Sn2CuAu(001) surface (space group #58), thickness t = 8.7 Å
functional: GGA-PBEsol
density of states within about 0.2 eV of the Fermi level: 0.378 states/eV per atom

MnP(100) surface (space group #62), thickness t = 7.7 Å
functional: GGA-PBE
density of states within about 0.2 eV of the Fermi level: 0.670 states/eV per atom
spin polarisation near the Fermi level: -11.50 %
largest spin moment on one atom: 2.642 μB

CoWP (space group Pnma), (001) surface, 13.5 Å film
functional: r2SCAN+rVV10
density of states within about 0.2 eV of the Fermi level: 0.626 states/eV per atom

InYN2(110) surface (space group #123), thickness t = 7.2 Å
functional: GGA-PBE
remark: doubtful
density of states within about 0.2 eV of the Fermi level: 0.089 states/eV per atom

Cu3Sb, thin (100)-oriented layer, approximately 9 Å thick
functional: DFT-LDA
density of states within about 0.2 eV of the Fermi level: 0.264 states/eV per atom

TiNbSi4 (space group F222), (110) surface, 6.2 Å film
functional: GGA-PBEsol
density of states within about 0.2 eV of the Fermi level: 0.660 states/eV per atom

Zr3CN2 (space group Immm), (010) surface, 9.3 Å film
functional: GGA-PBE
density of states within about 0.2 eV of the Fermi level: 0.243 states/eV per atom

NiZr2P (space group #11)
functional: GGA-PBE
density of states within about 0.2 eV of the Fermi level: 0.744 states/eV per atom